crystal; symmetry; case; functional; lowest optical phonon frequency at Γ (imaginary shown as negative) [1/cm]
zinc aluminate; #227; cell parameters taken from CdAl2O4; MACE-MPA-0 (machine-learned potential); 159.1